Simulation summary

At the r2SCAN+rVV10 level, 1,2,4-triazole adsorbed on amorphous SiO2 with 2.1 OSiMe3 and 2.1 OH per nm² (coverage 0.69 per nm², intact) (remark: distant slab atoms move, so it may depend on the cell's size; one small patch, and a learned potential made the glass; the surface is metastable, as it has a lower form) shows a smallest H-acceptor separation among surface-donated O-H···N hydrogen bonds of 1.74 Å, a maximum change in N–H bond length upon adsorption of 0.014 Å, a maximum change in C–N bond length upon adsorption of -0.008 Å and a largest Δd(N-N) on adsorption of -0.001 Å.
At the r2SCAN+rVV10 level, Si(NMe2)4 adsorbed on hydroxylated α-Al2O3(0001), with 15.3 bridging OH per nm² (molecular adsorption, coverage 0.73 nm⁻²) shows a smallest H-acceptor separation among surface-donated O-H···N hydrogen bonds of 2.15 Å, a maximum change in Si–N bond length upon adsorption of 0.022 Å, a maximum change in C–N bond length upon adsorption of 0.017 Å and a maximum change in C–H bond length upon adsorption of 0.013 Å.
According to r2SCAN+rVV10, MeSO3H adsorbed on β-Si3N4(0001) with 6.0 F and 6.0 NH per nm² (molecular adsorption, coverage 0.67 nm⁻²) has a d_min(H···F) for O-H···F hydrogen bonds donated by the adsorbate of 1.79 Å and a maximum change in S–O bond length upon adsorption of -0.022 Å.
At the r2SCAN+rVV10 level, acetic acid adsorbed on Si(100)-(2×1), with one OH and one H on each dimer, and every OH on the same side of the row (molecular adsorption, coverage 0.85 nm⁻²) (remark: at best metastable, as a reacted form is lower in r2SCAN+rVV10) shows a shortest O-H···O hydrogen bond length, from the adsorbate's H to the acceptor of 1.65 Å, a maximum change in C–O bond length upon adsorption of -0.038 Å, a maximum change in O–H bond length upon adsorption of 0.030 Å and a maximum change in C–H bond length upon adsorption of -0.004 Å.
At the r2SCAN+rVV10 level, Hf(NEt2)4 adsorbed on TiN(111), with a full layer of O in the places of the next N, and H on one O in three (molecular adsorption, coverage 0.62 nm⁻²) (remark: an idealized termination; at best metastable, as a reacted form is lower in r2SCAN+rVV10) shows a smallest H-acceptor separation among surface-donated O-H···N hydrogen bonds of 1.68 Å, a maximum change in Hf–N bond length upon adsorption of 0.113 Å, a maximum change in C–N bond length upon adsorption of 0.023 Å and a largest Δd(C-C) on adsorption of -0.012 Å.
According to r2SCAN+rVV10, acetic acid adsorbed on amorphous Si2N2O with 1.7 NH2, 3.4 OH and 3.4 NH per nm² (coverage 0.85 per nm², intact) (remark: one small patch, and a learned potential made the glass; the surface is metastable, as it has a lower form) has a d_min(H···N) for O-H···N hydrogen bonds donated by the adsorbate of 1.64 Å, a maximum change in O–H bond length upon adsorption of 0.063 Å, a maximum change in C–O bond length upon adsorption of -0.035 Å and a maximum change in C–H bond length upon adsorption of 0.003 Å.